Q: What does DFT-r2SCAN give for the (311) surface of GdRh2 (Fd-3m) (ending in Rh over Gd and, on the other side, ending in Gd over 3 Rh)?
A: The avg. surface energy γ_s is 1.87 J/m² and the azimuthally averaged mean surface stress (tensile > 0) is 2.3 N/m.

Q: What does DFT-r2SCAN give for the base-centered orthorhombic (BCO) NiTi(0 0 1) surface (NiTi-terminated, with NiTi beneath)?
A: The direction-averaged surface stress (tensile positive) is 1.3 N/m.

Q: What does DFT-HSE06 give for the Ag self-interstitial in AgBi₃O₁₀P₂ (P1)?
A: The transition level ε(0/1+) measured from the VBM is 2.43 eV, the donor ionization energy (0/1+) is 1.29 eV, the acceptor ionization energy (1-/0) is 2.48 eV and the transition level ε(1-/0) measured down from the CBM is 1.24 eV.

Q: What does DFT-r2SCAN give for an excess electron self-trapped as a small polaron in cotunnite HfO₂ (remark: no self-trapped carrier was found)?
A: The trapping energy E_trap is 0.00 eV.